{"formula": "gaseous FeCpH(CO)", "case": "name: carbonyl(cyclopentadienyl)hydridoiron", "xc": "ωB97X-D3(BJ)", "Hirshfeld spin population on the terminal H atom bonded to the central Fe": -0.04, "carbonyl ligand Hirshfeld spin population": -0.02}